Simulation summary

r2SCAN meta-GGA gives Nb substituting for Hf (site 1 of 2) in Hf2WTiO8 (Pm) (1 in 4) (remark: doubtful) a ΔE_sub of 3.12 eV.

HSE06 hybrid DFT gives tellurium replacing chlorine in a sheet of HfS2Cl2 (1 in every 12 substituted) a unit-cell parameter a of 6.444 Å, a lattice parameter b of 11.80 Å, a geometric thickness (center to center of the outermost atoms) of 3.960 Å, a ⟨d⟩ from the doped site to its 2 NNs of 2.950 Å and a ΔA_atom/A_atom of 1.132 %.